Relaxed structures from a DFT study of the aqueous equilibrium [Pd(C5H7O2)(H2O)2]⁺ ⇌ [Pd(C5H7O2)(OH)(H2O)] + H⁺; ligand, in any protonation state: acetylacetonate

They can include metastable forms and fragments. Learned potentials proposed many of the starting structures.

A dissolved species (5 C, 10 H, 4 O and 1 Pd atoms, singlet), relaxed in B3LYP-D4 in a continuum of water:
20
pbc="F F F"
Pd 0.941 -0.635 -1.453
C -1.612 2.558 -0.256
C -0.79 1.301 -0.159
O -0.213 0.966 -1.259
C -0.71 0.613 1.06
C 0.013 -0.568 1.318
C -0.016 -1.173 2.696
O 0.722 -1.206 0.464
H -2.379 2.432 -1.037
H -0.963 3.393 -0.567
H -2.096 2.807 0.696
H -1.265 1.036 1.896
H 1.014 -1.24 3.084
H -0.408 -2.201 2.631
H -0.632 -0.59 3.391
O 1.237 -0.189 -3.369
O 2.225 -2.274 -1.734
H 1.993 -3.041 -1.181
H 0.723 0.608 -3.57
H 2.216 -2.597 -2.652

A dissolved species (5 C, 12 H, 5 O and 1 Pd atoms, singlet), relaxed in B3LYP-D4 in a continuum of water:
23
pbc="F F F"
Pd 0.218 -0.047 -1.411
C 1.695 0.949 1.731
C 1.424 -0.401 1.12
O 2.314 -1.259 1.101
C 0.087 -0.746 0.553
C -1.165 -0.159 1.088
C -2.325 -1.102 1.254
O -1.283 1.041 1.387
H 1.031 1.1 2.597
H 2.742 1.003 2.054
H 1.48 1.758 1.021
H 0.004 -1.835 0.466
H -2.104 -1.782 2.095
H -2.439 -1.731 0.358
H -3.252 -0.552 1.46
O 0.321 0.623 -3.494
O 0.682 -1.852 -2.06
O -0.223 1.949 -0.874
H -0.625 1.923 0.031
H 0.938 1.365 -3.618
H 0.656 -0.086 -4.069
H 0.728 -2.487 -1.331
H -0.901 2.329 -1.458

A dissolved species (5 C, 12 H, 5 O and 1 Pd atoms, singlet), relaxed in B3LYP-D4 in a continuum of water:
23
pbc="F F F"
Pd -0.744 -0.602 -1.007
C -1.201 1.108 2.327
C -0.069 0.328 1.706
O 0.52 -0.546 2.351
C 0.26 0.685 0.305
C 1.624 0.565 -0.262
C 2.64 -0.382 0.31
O 1.921 1.27 -1.246
H -1.55 0.622 3.247
H -2.031 1.231 1.615
H -0.83 2.119 2.57
H -0.19 1.645 0.025
H 2.216 -1.389 0.424
H 3.527 -0.409 -0.335
H 2.925 -0.042 1.319
O -0.455 0.871 -2.507
O -0.981 -2.085 0.273
O -1.769 -1.873 -2.459
H -1.123 1.577 -2.482
H 0.403 1.305 -2.273
H -0.413 -1.957 1.048
H -2.196 -2.626 -2.017
H -2.483 -1.415 -2.934

A dissolved species with 12 outer waters (5 C, 34 H, 16 O and 1 Pd atoms, singlet), relaxed in B3LYP-D4 in a continuum of water:
56
pbc="F F F"
Pd 0.323 0.443 0.27
C -0.883 4.467 -0.536
C -0.027 3.232 -0.53
O -0.568 2.213 0.041
C 1.247 3.259 -1.116
C 2.152 2.188 -1.217
C 3.459 2.382 -1.933
O 1.962 1.007 -0.75
H -1.845 4.241 -1.024
H -1.108 4.757 0.503
H -0.395 5.302 -1.052
H 1.559 4.203 -1.558
H 3.618 3.427 -2.223
H 3.47 1.749 -2.836
H 4.285 2.042 -1.287
O -1.258 -0.287 1.273
O 1.186 -1.416 0.527
H -1.911 0.416 1.446
H 0.729 -1.883 1.28
H 2.163 -1.361 0.802
O -2.131 -2.097 -0.49
H -1.835 -1.392 0.161
H -1.345 -2.259 -1.054
O -1.887 -4.179 1.305
H -2.033 -3.505 0.594
H -1.425 -4.91 0.867
O 2.819 -1.153 -2.399
H 2.007 -1.699 -2.399
H 2.588 -0.397 -1.819
O -4.902 1.334 -0.511
H -4.612 0.549 -1.043
H -5.059 2.034 -1.162
O 4.69 -2.516 -0.907
H 4.554 -3.465 -1.05
H 4.023 -2.07 -1.489
O 3.628 -1.446 1.387
H 4.09 -1.949 0.675
H 3.403 -2.081 2.104
O -3.003 2.08 1.319
H -2.189 2.278 0.808
H -3.676 1.821 0.642
O 2.42 -2.915 3.425
H 1.481 -2.75 3.189
H 2.505 -3.88 3.452
O 0.385 -2.594 -1.801
H 0.736 -2.3 -0.928
H 0.524 -3.553 -1.823
O -0.243 -2.353 2.601
H -0.777 -3.099 2.237
H -0.744 -1.538 2.327
O -3.748 4.498 2.4
H -3.485 3.615 2.04
H -3.673 4.404 3.361
O -4.118 -0.89 -1.904
H -3.375 -1.341 -1.424
H -3.755 -0.662 -2.773
